Calculated properties

Formula  Symmetry  Case  Method  Remark  Result  measured
ZrTiMo2C4  C2/m  (010) surface, 6.2 Å film  v2-sregTM  -  near-Fermi-level density of states (DOS, window half-width ≈ 0.2 eV) 0.534 states/eV per atom  -
La₂PtGa (100)  P2₁/m  5.7 Å thick film  r2SCAN+SOC  -  work function Φ 2.6 eV  -
CrRu₃ (100)  Imm2  5.3 Å thick film  DFT-r2SCAN  doubtful: a missing or small moment may come from starting with too little spin, or none  work function Φ 4.5 eV  -
ordered GaTe₀.₅Se₀.₅  -  neutral vacancy on the Te sublattice (V_Te) in a sheet, supercell size: 32 atoms, reference: pure elements  DFT-r2SCAN  -  formation energy E_f 2.5 eV  -
Sc2C3N6  R-3c  B substituting for C, 1 in 12  SevenNet-l3i5+D3(BJ) (machine-learned potential)  -  substitutional energy -0.2 eV  -
Zn₂SiO₄ phase II  -  C replacing Si (C_Si), 1-in-8 replacement  DFT (LDA)  doubtful: it includes the strain energy of another functional's geometry  substitutional energy 5.3 eV  -
Cu2ZnBr4  I-42m  (101) surface, 5.0 Å film  MACE-MPA-0 (machine-learned potential)  -  E_surf 0.0 J m⁻²  -
BaTiO3  C2221  Sr substituting for Ba (site 1 of 2), 1 in 6  DFT-HSE06  -  computed widest DOS gap near the Fermi level E_F 3.544 eV; computed HOMO-LUMO gap 3.544 eV  BaTiO3 (P4mm): band gap 3.3 eV (n-type)